Calculated properties

Crystal  Symmetry  System  Functional  Result
CeOSe  No. 129  -  r2SCAN  mean surface energy of the equilibrium shape 0.56 J/m²; share of the equilibrium shape on its main form of face 57 %; flatness of the equilibrium shape 2.88; elongation of the equilibrium shape 1; sphericity of the equilibrium shape 0.77; formation energy of a 5 nm particle -2.766 eV per atom
AcS  No. 225  -  r2SCAN  mean surface energy of the equilibrium shape 0.63 J/m²; share of the equilibrium shape on its main form of face 98 %; flatness of the equilibrium shape 1; elongation of the equilibrium shape 1; formation energy of a 5 nm particle -2.133 eV per atom
Rb2ZrO3  No. 36  -  r2SCAN  mean surface energy of the equilibrium shape 0.47 J/m²; flatness of the equilibrium shape 1
La2O2ICl  No. 99  face: (0 0 1)  r2SCAN  mean surface energy of the equilibrium shape 0.25 J/m²; share of the equilibrium shape on its main form of face 76 %; flatness of the equilibrium shape 6.55; elongation of the equilibrium shape 1; sphericity of the equilibrium shape 0.55; formation energy of a 5 nm particle -3.191 eV per atom
Li2CaMo2N4  No. 166  -  r2SCAN  mean surface energy of the equilibrium shape 0.52 J/m²; share of the equilibrium shape on its main form of face 82 %; flatness of the equilibrium shape 9.07; elongation of the equilibrium shape 1
AcPaO4  No. 166  -  r2SCAN  mean surface energy of the equilibrium shape 0.78 J/m²; share of the equilibrium shape on its main form of face 94 %; flatness of the equilibrium shape 1; elongation of the equilibrium shape 1.79; formation energy of a 5 nm particle -3.831 eV per atom
Ta8Nb2Hg4C5  No. 166  face: (1 0 13)  r2SCAN  mean surface energy of the equilibrium shape 0.65 J/m²; share of the equilibrium shape on its main form of face 79 %; flatness of the equilibrium shape 7.33; elongation of the equilibrium shape 1; sphericity of the equilibrium shape 0.50; formation energy of a 5 nm particle -0.352 eV per atom
LaOS  No. 64  -  r2SCAN  mean surface energy of the equilibrium shape 0.73 J/m²; share of the equilibrium shape on its main form of face 63 %; flatness of the equilibrium shape 1.36; elongation of the equilibrium shape 1; sphericity of the equilibrium shape 0.91; formation energy of a 5 nm particle -2.782 eV per atom
Na2ThAs2  P-3m1  face: (0 0 1)  r2SCAN  mean surface energy of the equilibrium shape 0.38 J/m²; share of the equilibrium shape on its main form of face 50 %; flatness of the equilibrium shape 2.38; elongation of the equilibrium shape 1; sphericity of the equilibrium shape 0.75; formation energy of a 5 nm particle -0.955 eV per atom
LiSiS  No. 164  -  r2SCAN  mean surface energy of the equilibrium shape 0.36 J/m²; share of the equilibrium shape on its main form of face 69 %; flatness of the equilibrium shape 3.94; elongation of the equilibrium shape 1; sphericity of the equilibrium shape 0.67; formation energy of a 5 nm particle -0.831 eV per atom
MgV2B5  R-3m  -  r2SCAN  mean surface energy of the equilibrium shape 1.67 J/m²; share of the equilibrium shape on its main form of face 51 %; flatness of the equilibrium shape 2.37; elongation of the equilibrium shape 1; sphericity of the equilibrium shape 0.81; formation energy of a 5 nm particle -0.459 eV per atom
Li2Er8H8S9  R-3m  -  r2SCAN  mean surface energy of the equilibrium shape 0.63 J/m²; share of the equilibrium shape on its main form of face 59 %; flatness of the equilibrium shape 2.66; elongation of the equilibrium shape 1; sphericity of the equilibrium shape 0.74; formation energy of a 5 nm particle -1.654 eV per atom
BaCa3Ti2O7(O2)  Pmc21  -  r2SCAN  mean surface energy of the equilibrium shape 0.72 J/m²; share of the equilibrium shape on its main form of face 46 %; flatness of the equilibrium shape 1.47; formation energy of a 5 nm particle -3.030 eV per atom
Chevrel-phase SnMo6S8  -  -  r2SCAN  mean surface energy of the equilibrium shape 0.43 J/m²; share of the equilibrium shape on its main form of face 66 %; flatness of the equilibrium shape 1.01; elongation of the equilibrium shape 1; sphericity of the equilibrium shape 0.90; formation energy of a 5 nm particle -0.685 eV per atom